Calculated properties

Q: What does r²SCAN with HSE06 band edges give for As(Zr) in rhombohedral As₆O₂₄SrZr₄ (R3̄, No. 148) (6c lattice site at (0, 0, 0.36) in reduced coordinates) (remark: further charges may be stable)?
A: The transition level above valence band (+1/-1) is 3.12 eV and the transition level below conduction band (+1/-1) is 3.28 eV.

Q: What does DFT (r2SCAN) give for the (V(B)–Be(B)) defect complex in h-boron nitride (remark: Be_B–v_B(0) can rearrange into a lower defect; Be_B–v_B(0) has rearranged away from the named sites; Be_B–v_B can rearrange into a lower defect; v_B can rearrange into a lower defect)?
A: The binding energy (positive if they attract) (Be_B(0) + v_B(0) → Be_B–v_B(0)) is 1.87 eV.

Task: estimate the DFT (r2SCAN) result for the (10-11) surface of LaNi2Rh3 (P6/mmm) (ending in half a plane of Ni over Rh and, on the other side, ending in half a plane of Ni over LaRh2).
Answer: mean surface energy 2.03 J/m² and mean tensile surface stress averaged over directions 2.0 N/m

Q: What does DFT (r2SCAN) give for the monoclinic CoFe₅Ge₆ (010) surface (P2/m, No. 10) (terminated by Fe₅CoGe₂ over 4 Ge and, on the other side, terminated by 4 Ge over Fe₅CoGe₂)?
A: The mean surface energy is 1.14 J/m² and the mean tensile surface stress averaged over directions is 2.5 N/m.

Q: What does hybrid DFT (HSE06) give for Hᵢ in orthorhombic BaTi₄O₉ (barium tetratitanate) (Pmmn, No. 59)?
A: The zero phonon line (hole capture at charge 0) is 3.86 eV, the relaxation energy (hole capture at charge 0) is 0.97 eV, the mean phonon energy (hole capture at charge 0) is 90 meV, the lower bound on the Huang Rhys factor (hole capture at charge 0) is 10.7, the classical barrier to nonradiative capture (hole capture at charge 0) is 2.17 eV and the emission peak if radiative (hole capture at charge 0) is 2.90 eV.

Task: estimate the DFT (r2SCAN) result for the (110) surface of Yb2MgS4 (Fd-3m) (ending in half a plane of YbS2 over YbMgS2, from the bulk band edges).
Answer: ionization energy 5.26 eV

Q: What does r²SCAN+rVV10 give for the monoclinic Ag₂F₄O₂Ru (201̄) surface (C2/m, No. 12) (terminated by 2 F over Ag, from the bulk band edges)?
A: The ionization energy is 7.45 eV.

Q: What does r²SCAN+U give for a neutral O vacancy in delafossite CoPdO2 (R-3m) (O-rich)?
A: The defect formation energy is 4.17 eV.

Q: What does hybrid DFT (HSE06) give for the orthorhombic Ca₃InN₃ (010) surface (Cmcm, No. 63) (terminated by In over Ca₂N₃, from the bulk band edges)?
A: The electron affinity is 2.97 eV.

Q: What does DFT (r2SCAN) give for a dilute Pd solute in Co3Ga2Ge (Cmmm) (remark: it replaces Co; with a chemical potential of -0.14 eV for the replaced atom)?
A: The heat of solution from its element is -0.48 eV.

Q: What does DFT (r2SCAN) give for the orthorhombic ScZr₂ (001) surface (Cmcm, No. 63) (terminated by ScZr₂ over ScZr₂)?
A: The surface energy is 1.63 J/m2.

Q: What does r²SCAN with HSE06 band edges give for Zn on Ga's site in ZnGa2O4 (Imma) (site 4e at 0 0.25 0.63, in the growth that favours it most) (remark: further charges may be stable)?
A: The formation energy with Fermi level at valence band top (charge 0) is 1.43 eV and the formation energy with Fermi level at valence band top (charge -1) is 2.30 eV.